F2Sr in #225, fluorite structure, (111)[11-2] shear, other stress components relaxed / RPBE / true shear stress (at 1.4% shear strain): 0.44 GPa / true shear stress (at 3.5% shear strain): 1.07 GPa / true shear stress (at 7% shear strain): 2.12 GPa / true shear stress (at 10.5% shear strain): 3.11 GPa / true shear stress (at 14% shear strain): 4.04 GPa / true shear stress (at 17.5% shear strain): 4.85 GPa
CW in #187, WC prototype, relaxed (0001)[1-100] shear at constant hydrostatic pressure P = −2 GPa, stress and strain referenced to the unsheared state at that pressure / DFT (PBEsol) / true shear stress (at 15.6% shear strain): 36.2 GPa / true shear stress (at 17.5% shear strain): 35.3 GPa / true shear stress (at 21% shear strain): 31.7 GPa
CdTe in F-43m, in shear on (001) along [110], other stresses relaxed / DFT (PBEsol) / true shear stress (at 21% shear strain): 3.68 GPa / true shear stress (at 24.5% shear strain): 4.10 GPa / true shear stress (at 28% shear strain): 4.44 GPa / true shear stress (at 31.5% shear strain): 4.64 GPa / true shear stress (at 35% shear strain): 4.67 GPa / true shear stress (at 38.5% shear strain): 4.51 GPa
NTa in #189, ε phase, (01-10)[2-1-10] shear, other stress components relaxed / RPBE / true shear stress (at 21% shear strain): 28.6 GPa / true shear stress (at 24.5% shear strain): 31.2 GPa / true shear stress (at 25.4% shear strain): 31.5 GPa / true shear stress (at 26.2% shear strain): 31.3 GPa / true shear stress (at 27.1% shear strain): 30.1 GPa / true shear stress (at 28% shear strain): 27.6 GPa
SiC in F-43m, in shear on (110) along [1-10], other stresses relaxed / DFT (PBEsol) / true shear stress (at 42% shear strain): 34.1 GPa / true shear stress (at 45.5% shear strain): 35.3 GPa / true shear stress (at 49% shear strain): 36.2 GPa / true shear stress (at 52.5% shear strain): 35.3 GPa
CoSi in #198, B20 structure, (001)[100] shear, other stresses relaxed / r2SCAN meta-GGA / true shear stress (at 18.6% shear strain): 18.8 GPa / true shear stress (at 19.2% shear strain): 18.7 GPa / true shear stress (at 20.1% shear strain): 18.5 GPa / true shear stress (at 21% shear strain): 17.4 GPa
W in #223, A15 structure, (011)[100] shear, all other stress components relaxed / DFT (PBEsol) / true shear stress (at 21% shear strain): 19.3 GPa / true shear stress (at 24.5% shear strain): 20.2 GPa / true shear stress (at 28% shear strain): 20.0 GPa / true shear stress (at 31.5% shear strain): 19.8 GPa
AlSb in #216, (111)[11-2] shear loading, all other σij = 0 / r2SCAN meta-GGA / true shear stress (at 42% shear strain): 4.33 GPa / true shear stress (at 45.5% shear strain): 4.18 GPa